Compound; Symmetry; Functional; Result
Ti5Re2Mo; Pmm2; r2SCAN; "volumetric mass density 9.210 g/cm³; ⟨dNN⟩ 2.684 Å; a 3.123 Å; lattice parameter b 6.263 Å; lattice constant c 6.523 Å; average distance from Mo to its 8 nearest neighbors 2.707 Å"
rhombohedral Os2KCsF12; R-3m; r2SCAN; "volumetric mass density 4.860 g/cm³; ⟨dNN⟩ 2.030 Å; a 7.796 Å; lattice constant c 15.20 Å; average distance from Cs to its 12 nearest neighbors 3.133 Å; average distance from K to its 12 nearest neighbors 2.930 Å"
monoclinic AgCuPd2La2Ca2; Cm; r2SCAN; "volumetric mass density 6.085 g/cm³; ⟨dNN⟩ 2.908 Å; a 8.087 Å; lattice parameter b 8.900 Å; lattice constant c 5.981 Å; interaxial angle β in the conventional cell 109.8 degrees"
orthorhombic SnZn2Cu4GeSe8; Amm2; r2SCAN; "volumetric mass density 5.580 g/cm³; ⟨dNN⟩ 2.421 Å; a 7.977 Å; lattice parameter b 7.970 Å; lattice constant c 11.31 Å; average distance from Sn to its 4 nearest neighbors 2.567 Å"
Na2In2AsP; P-1; HSE06; "volumetric mass density 4.037 g/cm³; ⟨dNN⟩ 2.733 Å; a 5.578 Å; lattice parameter b 8.124 Å; lattice constant c 8.446 Å; average distance from P to its 7 nearest neighbors 2.868 Å"
monoclinic Ga12Te5SeS4; P2/m; PBEsol; "volumetric mass density 5.956 g/cm³; ⟨dNN⟩ 2.703 Å; a 6.778 Å; lattice parameter b 3.918 Å; lattice constant c 17.82 Å; interaxial angle β in the conventional cell 97.69 degrees"
triclinic LiPtLa2In2Mg2; P1; r2SCAN; "volumetric mass density 6.579 g/cm³; ⟨dNN⟩ 2.806 Å; average distance from Mg to its 12 nearest neighbors 3.236 Å; average distance from In to its 12 nearest neighbors 3.235 Å"
tetragonal BiIn2Pd4Zr4Sb; I-4; HSE06; "volumetric mass density 8.677 g/cm³; ⟨dNN⟩ 2.733 Å; a 6.361 Å; lattice constant c 12.78 Å; average distance from Sb to its 4 nearest neighbors 2.715 Å; average distance from Bi to its 4 nearest neighbors 2.778 Å"
tetragonal PtNi3Si4Ge4; I4/mmm; r2SCAN; "volumetric mass density 7.178 g/cm³; ⟨dNN⟩ 2.388 Å; a 5.619 Å; lattice constant c 22.69 Å; average distance from Ni to its 8 nearest neighbors 2.415 Å; average distance from Pt to its 8 nearest neighbors 2.533 Å"
tetragonal GaAlSr2Ba4O2; I4/mmm; r2SCAN; "volumetric mass density 4.611 g/cm³; ⟨dNN⟩ 2.861 Å; a 7.804 Å; lattice constant c 10.09 Å; average distance from Al to its 12 nearest neighbors 3.793 Å; average distance from Ga to its 12 nearest neighbors 3.793 Å"
monoclinic Pt4TiZrHf2S16; C2/m; HSE06+D3; "volumetric mass density 6.034 g/cm³; ⟨dNN⟩ 2.416 Å; a 16.40 Å; lattice parameter b 7.112 Å; lattice constant c 11.77 Å; interaxial angle β in the conventional cell 134.2 degrees"
orthorhombic Ac4CdZnO8; Cmmm; HSE06; "volumetric mass density 9.158 g/cm³; ⟨dNN⟩ 2.209 Å; a 5.791 Å; lattice parameter b 13.14 Å; lattice constant c 5.783 Å; average distance from Zn to its 4 nearest neighbors 1.960 Å"
orthorhombic Ni3CoPd2Ir2Si4; Fmm2; r2SCAN; "volumetric mass density 10.60 g/cm³; ⟨dNN⟩ 2.303 Å; a 6.971 Å; lattice parameter b 7.021 Å; lattice constant c 12.09 Å; average distance from Ni to its 8 nearest neighbors 2.393 Å"
monoclinic Sn8Ge4PbSi3; Pm; PBEsol; "volumetric mass density 5.480 g/cm³; ⟨dNN⟩ 2.603 Å; a 7.521 Å; lattice parameter b 4.328 Å; lattice constant c 14.47 Å; interaxial angle β in the conventional cell 99.79 degrees"
monoclinic Ni6Au5PdCo2; C2; PBEsol; "volumetric mass density 14.06 g/cm³; ⟨dNN⟩ 2.506 Å; a 4.371 Å; lattice parameter b 19.85 Å; lattice constant c 4.370 Å; interaxial angle β in the conventional cell 103.4 degrees"
Sn6Ge2Te3Se5; I4/mmm; r2SCAN; "volumetric mass density 6.100 g/cm³; ⟨dNN⟩ 2.984 Å; a 6.057 Å; lattice constant c 24.27 Å; average distance from Te to its 6 nearest neighbors 3.038 Å; average distance from Se to its 6 nearest neighbors 3.026 Å"